Cs2TlInCl6 (P4/mmm); PET-OMAD-S (machine-learned potential) (remark: without LO-TO splitting); highest phonon wavenumber at q = 0 (without LO–TO splitting) 254 cm-1